Computed values

| Crystal | Space group | Method | Result |
|---|---|---|---|
| Ag₂Zn₂F₇ | P-1 | r²SCAN | saturation magnetic polarisation Js 0.075 T |
| Ba₆In₂Ga | P4₂/mnm | r²SCAN | number of 5p electrons per barium atom in filled states 6.0; centre of gravity of the occupied Ba 5p states with respect to the Fermi energy -14.38 eV; number of 5s electrons per indium atom in filled states 1.7; centre of gravity of the occupied In 5s states with respect to the Fermi energy -4.89 eV; number of 5p electrons per indium atom in filled states 3.3; centre of gravity of the occupied In 5p states with respect to the Fermi energy -0.82 eV |
| ordered Ba₀.₅Sr₀.₅Pd₂ | F-43m | r²SCAN | real dielectric function ε1(633 nm) 5.8; imaginary part of the relative permittivity at 633 nm 22 |
| rock-salt praseodymium monobismuthide | - | r²SCAN+rVV10 | color coordinate L* 69; redness (a*) 0.00; CIELAB yellow-blue coordinate b* -1; C* 1 |